| Crystal | Case | Theory | Remark | Result |
|---|---|---|---|---|
| amorphous In-Ga-Zn-O (In:Ga:Zn = 5:1:3) | O atom (neighbours In at 2.13 Å (which has 5 O), Zn at 2.14 Å (5 O), In at 2.19 Å (6 O), In at 2.41 Å (6 O); 3.87 Å from the defect) at interstitial H (charge -1; as H on metal; nearest metals In at 2.0 Å, In at 2.1 Å, In at 2.3 Å, Zn at 2.8 Å and Ga at 3.4 Å) | LAK ΔSCF on r2SCAN geometries | not checked against measurements; a learned potential made the glass; usually not the lowest form at this charge; without the cell's charged background, about 0.2 eV higher per unit of positive charge | core-level O 1s binding-energy shift (relative to its element's mean in the defect-free film) -0.62 eV |
| gas-phase dissociation tBuBr → CH3CBr(CH2)CH3 + H | parent molecule: tert-butyl bromide | PBE0-D3(BJ)//ωB97X-D3(BJ) | not checked against measurements | bond dissociation energy at 0 K 4.06 eV |